Simulation summary

Li4FeSbPo2O12 [P1, #1] | r2SCAN | electron mass (at 20° from [01−1]): 0.61 m_e | electron mass (at 16° from [1−1−1]): 0.85 m_e | electron mass (at 15° from [111]): 0.90 m_e
CaNb2O6 [Pbam, #55] | r2SCAN | electron mass (along c): 0.41 m_e | electron mass (along a): 1.7 m_e | electron mass (along b): 1.8 m_e
blödite-type Na2Zn(SO4)2·4H2O | r2SCAN | electron mass (at 13° from c): 0.51 m_e | electron mass (along b): 0.53 m_e | electron mass (at 13° from the normal to the bc plane): 0.54 m_e
AgBiIn4S8 [R3m] | r2SCAN | electron mass (in the ab plane): 0.25 m_e | electron mass (along c): 0.21 m_e
C17H15NO5 [P-1] | r²SCAN+rVV10 | electron mass (at 11° from b): 9.4 m_e | electron mass (at 14° from the normal to the bc plane): 19 m_e
C2H4CdN8O2 [P-1, #2] | r²SCAN+rVV10 | electron mass (at 3° from b): 2.7 m_e | electron mass (at 16° from [1−11]): 20 m_e
CsAtF [I4/mmm, #139] | r²SCAN+rVV10 | electron mass (in the ab plane): 1.3 m_e | electron mass (along c): 0.52 m_e
C10H16F6N10O2Si [P-1, #2] | r²SCAN+rVV10 | electron mass (at 15° from b): 4.1 m_e | electron mass (at 16° from the normal to the bc plane): 6.1 m_e
LiTl2MnCl5 [Cmc21] | r²SCAN+U+rVV10 | electron mass (along a): 0.32 m_e | electron mass (along c): 0.75 m_e | electron mass (along b): 31 m_e
Na2TlBr5 [Cmcm] | r²SCAN+rVV10 | electron mass (along c): 0.23 m_e | electron mass (along a): 0.61 m_e | electron mass (along b): 0.85 m_e
Na2LiTlCl6 [R3, #146] | r²SCAN+rVV10 | electron mass (in the ab plane): 1.6 m_e | electron mass (along c): 1.7 m_e
SrNi2Te3O8Cl2 [P21/c, #14] | r²SCAN+U+rVV10 | electron mass (at 3° from c): 2.7 m_e | electron mass (along b): 8.0 m_e | electron mass (at 3° from the normal to the bc plane): 12 m_e